[r²SCAN] SrRh2B2 (space group Fddd), (101) surface: E_vac − EF = 3.71 eV